First-principles data

Compound  Space group  measured  Functional  Remark  ΔHf [eV per atom]
LiC  Immm, No. 71  formation enthalpy = -13.9 kcal/mol for Li2C2  PBEsol  -  0.05
Sc3PtZn3Si2  P-62m, No. 189  -  HSE06  doubtful: it includes the strain energy of another functional's geometry  -0.84